{"formula": "L12-ordered Pd3Co", "xc": "r2SCAN", "reflectance at 450 nm [%]": 66, "reflectance at 550 nm [%]": 65, "reflectance at 633 nm [%]": 68, "reflectance at 650 nm [%]": 69}
{"formula": "InTa4C2As", "sg": "P-6m2, No. 187", "xc": "r2SCAN", "shear modulus G [GPa]": 107, "Young's modulus [GPa]": 271, "Poisson ratio (ν)": 0.27, "mass density [g/cc]": 13.1, "bulk modulus [GPa]": 196, "universal elastic anisotropy index": 0.75}